cadmium metaarsenate (CdAs2O6) (P-31m) / a calculation of effective masses (r2SCAN on HSE06's structure, without spin-orbit coupling) / effective hole mass mh* along the direction of smallest mass 2.16 mₑ / highest hole effective mass in any crystal direction 2.24 mₑ / energy separation to the next band at the valence band maximum 0.28 eV / minimum same-k energy spacing from the lowest conduction band to the next near the conduction band minimum in r²SCAN 3.04 eV / minimum splitting between the top two valence bands near the VBM 0.00 eV